Calculated properties

Task: estimate the HSE06 on r²SCAN geometries result for an O atom (bonded to 2 In and 1 Zn; 3.12 Å from the defect) at interstitial H (charge -1; as a hydroxyl; nearest metals Zn at 2.4 Å, In at 2.6 Å, In at 3.0 Å, Ga at 3.2 Å and Ga at 3.2 Å) in a-InGaZnO4 at a low density of 5.24 g/cm³ (remark: such values missed their lab check; a learned potential made the glass; metals trap two of the electrons, and in HSE06 such forms are almost never as stable as charge +1; includes a lasting rearrangement of the glass).
Answer: ¹⁷O quadrupole coupling constant (C_Q) 4.60 MHz